First-principles data

Crystal; Symmetry; Functional; Remark; Formation energy per atom [eV atom⁻¹]
InGa3P2Sb2; R3m; PET-OMAD-S (machine-learned potential); -; -0.14
BaInGeH; P3m1; PBEsol; -; -0.50
MoNi5; Cmmm; r2SCAN; -; 0.01
KRb2BiF6; R3; vdW-DF-cx; -; -2.91
LaZrCo2Si2; P-3m1; MACE-MPA-0 (machine-learned potential); -; -0.69
YAlCO; R-3m; HSE06; -; -1.78
Sc6Si2Te3Se; C2; PBEsol; doubtful: it relaxed to a cell whose proportions differ from the given one's by over 8%; -1.16
Pd5Pb7; I4mm; vdW-DF; doubtful: it includes the strain energy of another functional's geometry; -0.09
BeZnPb2Sb3P; P1; r2SCAN+SOC; doubtful: it includes the strain energy of another functional's geometry; 0.01
LaZn4In; Cmmm; r2SCAN; -; -0.36
BaMgAl3; I-4m2; SevenNet-l3i5 (machine-learned potential); -; -0.21
defect chalcopyrite zinc aluminum selenide; -; PET-OMat-S+D3(BJ) (machine-learned potential); -; -0.80
aluminium niobate (AlNbO4); P2/c; r2SCAN+D3(BJ)-ATM; -; -3.10
TeSe2; Cmmm; PET-MAD-S 1.6 (machine-learned potential); doubtful: it includes the strain energy of another functional's geometry; 0.06
Ta2W5; I4/mmm; LAK; doubtful: it includes the strain energy of another functional's geometry; -0.05
BaSrMn2Sn2Sb2; Amm2; HSE06; -; -0.51
TiSn3S4Se4; P3m1; SevenNet-0 (machine-learned potential); doubtful: it includes the strain energy of another functional's geometry; -0.57
ZnBiI; Cmcm; rVV10; -; -0.37
Ag2CdGeSe3S; Cm; LDA; doubtful: it includes the strain energy of another functional's geometry; -0.25
NbNi2Si2; I4/mmm; OFR2; -; -0.58
MoRh2Cu; I4/mmm; optB86b-vdW; -; -0.12
Li3Au3H4F2; Cm; r2SCAN; -; -0.91
NbAu2; I4/mmm; BLYP; -; -0.14
Ag8Al; I4/mmm; PBEsol; -; -0.05
In5B2AsSb6; R3m; PBEsol; -; 0.23
TaIrPtAl; R3m; r2SCAN; doubtful: it relaxed to a cell whose proportions differ from the given one's by over 8%; -0.67
PdZnAgCu; P4mm; r2SCAN+D3(BJ)-ATM+SOC; -; -0.10
Ti2S; P-3m1; optB88-vdW; -; -1.04
HfSSe; P3m1; optB86b-vdW; doubtful: it includes the strain energy of another functional's geometry; -1.35
Ag4CaBi2; R-3m; HSE06; -; -0.25
CaCdYZn; P4mm; PBEsol; -; -0.33
ScPd2InGa2; P-3m1; N12; doubtful: it includes the strain energy of another functional's geometry; -0.67